When the band of the bend of OH bonded to two Al and Ti (mixed with the bend of OH bonded to two Al; the 3rd highest in wavenumber of 4 such; one mode per cell) at the reacting site after the step O-SiMe3* + TiCl4 → O-TiCl3* + SiMe3Cl (earlier: SiMe3(NMe2) binds at O-H and loses NMe2 as HNMe2) on hydroxylated α-Al2O3(0001), with 15.3 bridging OH per nm² (1.4 nm² cell) is calculated with DFT-PBEsol (remark: such values missed their lab check in r2SCAN+rVV10; the product may have lower forms), the harmonic wavenumber is 970 cm-1.
When N_O–P_Ge in alpha-quartz germanium oxide (charge 0, C1 symmetry, local vibrational mode: the 5th highest of 7, in a phonon gap) is calculated with DFT (r2SCAN) (remark: its lab check passed, but had no case like this), the harmonic wavenumber is 428 cm-1, the harmonic wavenumber (¹⁵N in place of ¹⁴N at the defect's N) is 426 cm-1 and the harmonic wavenumber (¹⁸O in place of ¹⁶O at an O 1.58 Å from the defect's P) is 419 cm-1.
When a gain peak (mostly the O-H stretch of hydrogen-bonded OH bonded to Hf and Si) in the infrared difference spectrum (after less before, reacting groups only, field normal to the surface, 20 cm-1 line width) of the step O-Hf(C5H5)(OH)2* + H2O → O-Hf(OH)3* + CpH (earlier: HfCp(NMe2)3 binds at O-H and loses NMe2 as HNMe2, then H2O replaces the grafted group's NMe2 with OH, releasing HNMe2 (twice)) on hydroxylated (101) face of α-cristobalite SiO2 with 4.9 OH nm⁻² present as single silanols (1.6 nm² cell) is calculated with r2SCAN+rVV10 (remark: such values missed their lab check in r2SCAN+rVV10; the product may have lower forms), the harmonic wavenumber is 3444 cm-1.
When N_As–Se_As in cubic gallium(III) arsenide (charge +1, Cs symmetry, local vibrational mode: the 3rd highest of 3) is calculated with RPBE at r2SCAN's lattice, the harmonic wavenumber (64-site cell, one k-point) is 433 cm-1.